Calculations on ScZrPd₄Ga₂ (space group P-6m2) with GGA-PBEsol yield a density of states within about 0.4 eV of the Fermi level of 0.560 states/eV per atom.
Calculations on As substituting for Se (site 7 of 8) in TaMo3Se8 (space group Pm) (6.25% As) with rVV10 (remark: doubtful: the average over energy may be far from the value at the Fermi level itself, and can even change the other way) yield a density of states within about 0.4 eV of the Fermi level of 0.405 states/eV per atom.